Calculated properties

We ran DFT-PBEsol on the (100) surface of TaP [I41md] (6.6 Å film) and found that its E_vac − E_F is 4.9 eV.
When Rb2ZnGe [No. 63] is calculated with WC, the calculated widest band gap in the vicinity of the Fermi level is 0.257 eV and the calculated HOMO-LUMO gap is 0.257 eV.
When MgHg2Zn2S5 [No. 160] is calculated with DFT-HSE06, the length of lattice vector a is 4.005 Å and the length of lattice vector c is 49.32 Å.
When Cs2GeF2Br3Cl [No. 42] is calculated with DFT-r2SCAN, the volume per atom is 32 A^3/atom.
We ran DFT-r2SCAN on Al substituting for Zn in Y2NiZnO6 [R-3] (1 in 4) and found that its total spin moment m_s of the cell is 1 Bohr magnetons and its highest spin moment of any atom is 0.374 Bohr magnetons.
We ran DFT-PBEsol on Pd substituting for Ga in wurtzite GaAs [P63mc] (1 in 18) (remark: doubtful) and found that its total spin moment m_s of the cell is 0.208 Bohr magnetons and its highest spin moment of any atom is 0.043 Bohr magnetons.
We ran DFT (LDA) on the (1 1 1) surface of CuSn2 [No. 225] (film 11.1 angstroms in thickness) (remark: doubtful) and found that its near-Fermi-level density of states (DOS, window half-width ≈ 0.2 eV) is 0.506 states/eV per atom.
When a neutral Tl vacancy defect in RbTlS5 [No. 8] (28-atom supercell, referenced to the pure elements) is calculated with DFT-HSE06, the defect formation energy is 1.5 eV.